Calculated properties

monoclinic Al3Rh2La2 (space group C2/m, No. 12) | r2SCAN | mean Bader basin volume (La): 23.5 Å³ | mean Bader basin volume (Rh): 29.7 Å³ | mean Bader basin volume (Al): 13.3 Å³
Y2Rh5SnB2 (space group P4/mbm) | r2SCAN | mean Bader basin volume (Y): 13.2 Å³ | mean Bader basin volume (Rh): 17.4 Å³ | mean Bader basin volume (Sn): 17.8 Å³ | mean Bader basin volume (B): 8.3 Å³
ZrMn3Pt12 (space group P4/mmm) | r2SCAN | mean Bader basin volume (Zr): 11.2 Å³ | mean Bader basin volume (Mn): 9.7 Å³ | mean Bader basin volume (Pt): 17.0 Å³
orthorhombic Sn7Y2La (space group Cmmm, No. 65) | r2SCAN | mean Bader basin volume (La): 22.6 Å³ | mean Bader basin volume (Y): 17.6 Å³ | mean Bader basin volume (Sn): 30.2 Å³
hexagonal Na2Nb2P6O21 (space group P6_3/m, No. 176) | r2SCAN | mean Bader basin volume (Na): 8.3 Å³ | mean Bader basin volume (Nb): 8.8 Å³ | mean Bader basin volume (P): 2.9 Å³ | mean Bader basin volume (O): 17.2 Å³
triclinic C10H10Cl2N6O (space group P-1, No. 2) | r2SCAN+rVV10 | mean Bader basin volume (C): 9.0 Å³ | mean Bader basin volume (H): 5.1 Å³ | mean Bader basin volume (O): 16.9 Å³ | mean Bader basin volume (N): 13.0 Å³ | mean Bader basin volume (Cl): 29.5 Å³
triclinic CrFe2Se4 (space group P-1, No. 2) | r2SCAN | mean Bader basin volume (Fe): 11.7 Å³ | mean Bader basin volume (Cr): 10.9 Å³ | mean Bader basin volume (Se): 25.9 Å³
hexagonal Au7P10I (space group P-62m, No. 189) | r2SCAN | mean Bader basin volume (Au): 25.1 Å³ | mean Bader basin volume (P): 16.6 Å³ | mean Bader basin volume (I): 36.9 Å³